Calculated properties

Zr4CoAu (P4/mcc)
functional: r2SCAN
free-carrier plasma frequency: 1.97 eV
root mean square (RMS) electron velocity on the Fermi surface: 1.78 ×10⁵ m/s
ρλ: 24.8 ×10⁻¹⁶ Ω m²
minimum plasma frequency: 1.88 eV
largest principal value of ω_p: 2.15 eV
ρ × λ (best axis): 21.6 ×10⁻¹⁶ Ω m²

LaMgPtZn2 (Imm2)
functional: r2SCAN
free-carrier plasma frequency: 5.16 eV
root mean square (RMS) electron velocity on the Fermi surface: 6.11 ×10⁵ m/s
ρλ: 11.6 ×10⁻¹⁶ Ω m²
minimum plasma frequency: 4.68 eV
largest principal value of ω_p: 5.39 eV
ρ × λ (best axis): 10.3 ×10⁻¹⁶ Ω m²

Zr2Pd2CuAgIn2 (P-4m2)
functional: r2SCAN
free-carrier plasma frequency: 3.68 eV
root mean square (RMS) electron velocity on the Fermi surface: 5.09 ×10⁵ m/s
ρλ: 19.2 ×10⁻¹⁶ Ω m²
minimum plasma frequency: 3.53 eV
largest principal value of ω_p: 3.75 eV
ρ × λ (best axis): 18.4 ×10⁻¹⁶ Ω m²

SrLaMg2Rh (P4/mmm)
functional: r2SCAN
free-carrier plasma frequency: 3.78 eV
root mean square (RMS) electron velocity on the Fermi surface: 5.24 ×10⁵ m/s
ρλ: 18.5 ×10⁻¹⁶ Ω m²
minimum plasma frequency: 3.26 eV
largest principal value of ω_p: 4.65 eV
ρ × λ (best axis): 12.4 ×10⁻¹⁶ Ω m²

BiGeTe3 (C2/m)
functional: r2SCAN+rVV10
free-carrier plasma frequency: 0.64 eV
root mean square (RMS) electron velocity on the Fermi surface: 3.54 ×10⁵ m/s
ρλ: 489 ×10⁻¹⁶ Ω m²
minimum plasma frequency: 0.38 eV
largest principal value of ω_p: 0.96 eV
ρ × λ (best axis): 249 ×10⁻¹⁶ Ω m²

Cu3Zn2Si (P6_3/mmc)
functional: r2SCAN
free-carrier plasma frequency: 5.88 eV
root mean square (RMS) electron velocity on the Fermi surface: 8.82 ×10⁵ m/s
ρλ: 13.2 ×10⁻¹⁶ Ω m²
minimum plasma frequency: 5.58 eV
largest principal value of ω_p: 6.43 eV
ρ × λ (best axis): 10.5 ×10⁻¹⁶ Ω m²

La2Cu3Ga5 (P-4m2)
functional: r2SCAN
free-carrier plasma frequency: 3.95 eV
root mean square (RMS) electron velocity on the Fermi surface: 5.54 ×10⁵ m/s
ρλ: 18.7 ×10⁻¹⁶ Ω m²
minimum plasma frequency: 3.14 eV
largest principal value of ω_p: 4.30 eV
ρ × λ (best axis): 16.0 ×10⁻¹⁶ Ω m²

Sr3Mg3In8 (Immm)
functional: r2SCAN
free-carrier plasma frequency: 3.56 eV
root mean square (RMS) electron velocity on the Fermi surface: 6.38 ×10⁵ m/s
ρλ: 26.4 ×10⁻¹⁶ Ω m²
minimum plasma frequency: 2.84 eV
largest principal value of ω_p: 4.12 eV
ρ × λ (best axis): 22.1 ×10⁻¹⁶ Ω m²

RhNb4S8 (P6_3/mmc)
functional: r2SCAN
free-carrier plasma frequency: 1.74 eV
root mean square (RMS) electron velocity on the Fermi surface: 2.50 ×10⁵ m/s
ρλ: 43.8 ×10⁻¹⁶ Ω m²
minimum plasma frequency: 1.55 eV
largest principal value of ω_p: 1.82 eV
ρ × λ (best axis): 39.1 ×10⁻¹⁶ Ω m²

La2RhZn4Ga3 (P-4m2)
functional: r2SCAN
free-carrier plasma frequency: 4.01 eV
root mean square (RMS) electron velocity on the Fermi surface: 5.28 ×10⁵ m/s
ρλ: 17.5 ×10⁻¹⁶ Ω m²
minimum plasma frequency: 3.44 eV
largest principal value of ω_p: 4.26 eV
ρ × λ (best axis): 15.9 ×10⁻¹⁶ Ω m²

TiCrPt6 (P4/mmm)
functional: r2SCAN
free-carrier plasma frequency: 3.91 eV
root mean square (RMS) electron velocity on the Fermi surface: 3.28 ×10⁵ m/s
ρλ: 12.3 ×10⁻¹⁶ Ω m²
minimum plasma frequency: 3.66 eV
largest principal value of ω_p: 4.03 eV
ρ × λ (best axis): 11.7 ×10⁻¹⁶ Ω m²

ordered Ba0.5Ca0.5La (P4mm)
functional: r2SCAN
free-carrier plasma frequency: 2.29 eV
root mean square (RMS) electron velocity on the Fermi surface: 2.83 ×10⁵ m/s
ρλ: 29.8 ×10⁻¹⁶ Ω m²
minimum plasma frequency: 1.11 eV
largest principal value of ω_p: 2.70 eV
ρ × λ (best axis): 22.1 ×10⁻¹⁶ Ω m²

CaAu8 (I4/mmm)
functional: r2SCAN
free-carrier plasma frequency: 5.99 eV
root mean square (RMS) electron velocity on the Fermi surface: 8.70 ×10⁵ m/s
ρλ: 13.0 ×10⁻¹⁶ Ω m²
minimum plasma frequency: 5.65 eV
largest principal value of ω_p: 6.60 eV
ρ × λ (best axis): 11.3 ×10⁻¹⁶ Ω m²

ordered Zr0.5Ti0.5N (I4_1/amd)
functional: r2SCAN
free-carrier plasma frequency: 7.42 eV
root mean square (RMS) electron velocity on the Fermi surface: 7.54 ×10⁵ m/s
ρλ: 6.91 ×10⁻¹⁶ Ω m²
minimum plasma frequency: 6.99 eV
largest principal value of ω_p: 7.63 eV
ρ × λ (best axis): 6.51 ×10⁻¹⁶ Ω m²

Au2Sn3 (C2/m)
functional: r2SCAN
free-carrier plasma frequency: 4.90 eV
root mean square (RMS) electron velocity on the Fermi surface: 7.88 ×10⁵ m/s
ρλ: 17.1 ×10⁻¹⁶ Ω m²
minimum plasma frequency: 3.82 eV
largest principal value of ω_p: 5.68 eV
ρ × λ (best axis): 13.1 ×10⁻¹⁶ Ω m²

Ag2CuSnS4 (I-4)
functional: r2SCAN
free-carrier plasma frequency: 2.45 eV
root mean square (RMS) electron velocity on the Fermi surface: 2.80 ×10⁵ m/s
ρλ: 24.9 ×10⁻¹⁶ Ω m²
minimum plasma frequency: 2.40 eV
largest principal value of ω_p: 2.47 eV
ρ × λ (best axis): 24.3 ×10⁻¹⁶ Ω m²

Sc2Mg3Zn3 (Pm)
functional: r2SCAN
free-carrier plasma frequency: 4.11 eV
root mean square (RMS) electron velocity on the Fermi surface: 5.23 ×10⁵ m/s
ρλ: 16.2 ×10⁻¹⁶ Ω m²
minimum plasma frequency: 2.87 eV
largest principal value of ω_p: 4.89 eV
ρ × λ (best axis): 11.7 ×10⁻¹⁶ Ω m²

Sc6Ru5As (Immm)
functional: r2SCAN
free-carrier plasma frequency: 4.11 eV
root mean square (RMS) electron velocity on the Fermi surface: 5.73 ×10⁵ m/s
ρλ: 17.9 ×10⁻¹⁶ Ω m²
minimum plasma frequency: 2.58 eV
largest principal value of ω_p: 5.88 eV
ρ × λ (best axis): 9.85 ×10⁻¹⁶ Ω m²

La3PdAg3 (Imm2)
functional: r2SCAN
free-carrier plasma frequency: 3.18 eV
root mean square (RMS) electron velocity on the Fermi surface: 3.44 ×10⁵ m/s
ρλ: 18.0 ×10⁻¹⁶ Ω m²
minimum plasma frequency: 2.93 eV
largest principal value of ω_p: 3.56 eV
ρ × λ (best axis): 14.5 ×10⁻¹⁶ Ω m²

NaCePu2S4 (P2/m)
functional: r2SCAN
free-carrier plasma frequency: 0.92 eV
root mean square (RMS) electron velocity on the Fermi surface: 1.43 ×10⁵ m/s
ρλ: 90.7 ×10⁻¹⁶ Ω m²
minimum plasma frequency: 0.49 eV
largest principal value of ω_p: 1.20 eV
ρ × λ (best axis): 49.6 ×10⁻¹⁶ Ω m²

Ta2Nb4C3As3 (C2/c)
functional: r2SCAN
free-carrier plasma frequency: 4.54 eV
root mean square (RMS) electron velocity on the Fermi surface: 5.96 ×10⁵ m/s
ρλ: 14.8 ×10⁻¹⁶ Ω m²
minimum plasma frequency: 4.37 eV
largest principal value of ω_p: 4.78 eV
ρ × λ (best axis): 14.0 ×10⁻¹⁶ Ω m²

TiNbFe2 (P4/mmm)
functional: r2SCAN
free-carrier plasma frequency: 5.01 eV
root mean square (RMS) electron velocity on the Fermi surface: 3.83 ×10⁵ m/s
ρλ: 8.42 ×10⁻¹⁶ Ω m²
minimum plasma frequency: 4.94 eV
largest principal value of ω_p: 5.04 eV
ρ × λ (best axis): 8.36 ×10⁻¹⁶ Ω m²

Ti2PdGe2 (C2/m)
functional: r2SCAN
free-carrier plasma frequency: 2.04 eV
root mean square (RMS) electron velocity on the Fermi surface: 2.20 ×10⁵ m/s
ρλ: 28.9 ×10⁻¹⁶ Ω m²
minimum plasma frequency: 1.83 eV
largest principal value of ω_p: 2.18 eV
ρ × λ (best axis): 26.8 ×10⁻¹⁶ Ω m²

PtAu6In (Amm2)
functional: r2SCAN
free-carrier plasma frequency: 6.47 eV
root mean square (RMS) electron velocity on the Fermi surface: 9.00 ×10⁵ m/s
ρλ: 11.9 ×10⁻¹⁶ Ω m²
minimum plasma frequency: 5.29 eV
largest principal value of ω_p: 7.66 eV
ρ × λ (best axis): 9.66 ×10⁻¹⁶ Ω m²